DFT results

Calculations on the gas-phase dissociation MoCp(allyl)(CO)2 → MoCp(allyl)(CO) + CO with B2GP-PLYP-D3(BJ)//ωB97X-D3(BJ) (remark: not checked against measurements; a ground state's spin is unsure) yield a bond dissociation energy at 0 K of 2.28 eV.
With CCSD(T)//ωB97X-D3(BJ), we obtain for the loss of SH from Zn(SH)<sub>2</sub> to give Zn(SH) in the gas phase (remark: not checked against measurements) a bond dissociation energy at 0 K of 3.65 eV.
Calculations on the gas-phase dissociation Pt(PMe3) → Pt + PMe3 with B2GP-PLYP-D3(BJ)//ωB97X-D3(BJ) (remark: not checked against measurements; includes a large, rough spin-orbit shift; a ground state's spin is unsure) yield a bond dissociation energy at 0 K of 3.49 eV.
With CCSD(T)//ωB97X-D3(BJ), we obtain for the gas-phase dissociation Co(SiH3)(CO) → Co(SiH3) + CO (remark: not checked against measurements) a bond dissociation energy at 0 K of 1.42 eV.
Calculations on the gas-phase dissociation InMe2(AsH3) → InMe(AsH3) + CH3 with r2SCAN-D4//ωB97X-D3(BJ) (remark: not checked against measurements) yield a bond dissociation energy at 0 K of 1.14 eV.
Calculations on the vapor-phase elimination of atomic F from TiF<sub>2</sub>(NH<sub>2</sub>) to give TiF(NH<sub>2</sub>) with CCSD(T)//ωB97X-D3(BJ) (remark: not checked against measurements) yield a bond dissociation energy at 0 K of 6.64 eV.
Calculations on the loss of OH from MnO(OH)<sub>2</sub> to give MnO(OH) in the gas phase with r2SCAN-D4//ωB97X-D3(BJ) (remark: not checked against measurements) yield a bond dissociation energy at 0 K of 3.79 eV.
With PBE0-D3(BJ)//ωB97X-D3(BJ), we obtain for the gas-phase dissociation SnMe2(NH2)2 → SnMe(NH2)2 + CH3 (remark: not checked against measurements) a bond dissociation energy at 0 K of 2.72 eV.
With r2SCAN-D4//ωB97X-D3(BJ), we obtain for the gas-phase dissociation ReO2(NMe2) → ReO2 + NMe2 (remark: not checked against measurements) a bond dissociation energy at 0 K of 4.34 eV.
With B2GP-PLYP-D3(BJ)//ωB97X-D3(BJ), we obtain for the gas-phase dissociation OsOCl → OsCl + O (remark: not checked against measurements) a bond dissociation energy at 0 K of 6.26 eV.
With B2GP-PLYP-D3(BJ)//ωB97X-D3(BJ), we obtain for the vapor-phase elimination of atomic Cl from ZrCl<sub>3</sub>(NH<sub>2</sub>) to give ZrCl<sub>2</sub>(NH<sub>2</sub>) (remark: not checked against measurements) a bond dissociation energy at 0 K of 5.00 eV.
Calculations on the gas-phase dissociation HfCl3(NHtBu) → HfCl3 + NHtBu with r2SCAN-D4//ωB97X-D3(BJ) (remark: not checked against measurements) yield a bond dissociation energy at 0 K of 4.36 eV.
With PBE0-D3(BJ)//ωB97X-D3(BJ), we obtain for the gas-phase dissociation CClBrI → CClBr + I (remark: not checked against measurements) a bond dissociation energy at 0 K of 1.91 eV.
With PBE0-D3(BJ)//ωB97X-D3(BJ), we obtain for the gas-phase dissociation CF3OCF=CF2 → CF3O + C2F3 (parent molecule: perfluoro(methyl vinyl ether)) (remark: not checked against measurements) a bond dissociation energy at 0 K of 4.62 eV.
Calculations on O atom loss from gaseous SnOCl2 to form SnCl2 with r2SCAN-D4//ωB97X-D3(BJ) (remark: not checked against measurements) yield a bond dissociation energy at 0 K of 2.44 eV.
Calculations on the vapor-phase elimination of atomic O from CrOBr to give CrBr with r2SCAN-D4//ωB97X-D3(BJ) (remark: not checked against measurements) yield a bond dissociation energy at 0 K of 5.19 eV.
Calculations on the loss of NH<sub>2</sub> from WCl<sub>4</sub>(NH<sub>2</sub>) to give WCl<sub>4</sub> in the gas phase with r2SCAN-D4//ωB97X-D3(BJ) (remark: not checked against measurements) yield a bond dissociation energy at 0 K of 3.11 eV.
With r2SCAN-D4//ωB97X-D3(BJ), we obtain for the gas-phase dissociation MoO2Cl(OtBu) → MoO2Cl + OtBu (remark: not checked against measurements) a bond dissociation energy at 0 K of 4.38 eV.
With B2GP-PLYP-D3(BJ)//ωB97X-D3(BJ), we obtain for the gas-phase dissociation GaBr3(NHMe2) → GaBr2(NHMe2) + Br (remark: not checked against measurements) a bond dissociation energy at 0 K of 3.93 eV.
Calculations on the gas-phase dissociation YMeCl2 → YCl2 + CH3 with CCSD(T)//ωB97X-D3(BJ) (remark: not checked against measurements) yield a bond dissociation energy at 0 K of 2.89 eV.
Calculations on the gas-phase dissociation NC4H8 → C4H7N (SMILES C1=NCCC1) + H (parent molecule: the neutral radical of the pyrrolidino ligand) with ωB97M-V//ωB97X-D3(BJ) (remark: not checked against measurements) yield a bond dissociation energy at 0 K of 1.27 eV.
Calculations on the vapor-phase elimination of atomic S from MnS<sub>2</sub> to give MnS with CCSD(T)//ωB97X-D3(BJ) (remark: not checked against measurements) yield a bond dissociation energy at 0 K of 2.82 eV.
With r2SCAN-D4//ωB97X-D3(BJ), we obtain for the gas-phase dissociation AuMe(CO) → AuMe + CO (remark: not checked against measurements) a bond dissociation energy at 0 K of 1.69 eV.
With CCSD(T)//ωB97X-D3(BJ), we obtain for the gas-phase dissociation GeMe2(SiH3) → GeMe(SiH3) + CH3 (remark: not checked against measurements) a bond dissociation energy at 0 K of 2.25 eV.
With PBE0-D3(BJ)//ωB97X-D3(BJ), we obtain for the vapor-phase elimination of atomic F from GaHFCl to give GaHCl (remark: not checked against measurements) a bond dissociation energy at 0 K of 5.27 eV.
Calculations on F atom loss from gaseous CF3OCHF2 to form CF3OCHF (parent molecule: difluoromethyl trifluoromethyl ether) with ωB97M-V//ωB97X-D3(BJ) (remark: not checked against measurements) yield a bond dissociation energy at 0 K of 5.30 eV.
Calculations on the gas-phase dissociation WO2I2 → WO2I + I with PBE0-D3(BJ)//ωB97X-D3(BJ) (remark: not checked against measurements) yield a bond dissociation energy at 0 K of 3.29 eV.
With B2GP-PLYP-D3(BJ)//ωB97X-D3(BJ), we obtain for the gas-phase dissociation Ru(Me-amd) → Ru + Me-amd (Me-amd: N,N'-dimethylacetamidinato) (remark: not checked against measurements; a ground state's spin is unsure; an atom's spin-orbit lowering may be too small) a bond dissociation energy at 0 K of 2.97 eV.
Calculations on the loss of SH from Ta(SH)<sub>3</sub> to give Ta(SH)<sub>2</sub> in the gas phase with B2GP-PLYP-D3(BJ)//ωB97X-D3(BJ) (remark: not checked against measurements; a ground state's spin is unsure; spin-contaminated; the neutral has a lower form) yield a bond dissociation energy at 0 K of 4.01 eV.
Calculations on the loss of SH from Zr(SH)<sub>3</sub> to give Zr(SH)<sub>2</sub> in the gas phase with r2SCAN-D4//ωB97X-D3(BJ) (remark: not checked against measurements; a ground state's spin is unsure) yield a bond dissociation energy at 0 K of 3.95 eV.
Calculations on the gas-phase dissociation MgCl(OtBu) → Mg(OtBu) + Cl with PBE0-D3(BJ)//ωB97X-D3(BJ) (remark: not checked against measurements) yield a bond dissociation energy at 0 K of 4.65 eV.
With B2GP-PLYP-D3(BJ)//ωB97X-D3(BJ), we obtain for the SH + SH dissociation channel of the isolated H<sub>2</sub>S<sub>2</sub> molecule (parent molecule: disulfane) (remark: not checked against measurements) a bond dissociation energy at 0 K of 2.56 eV.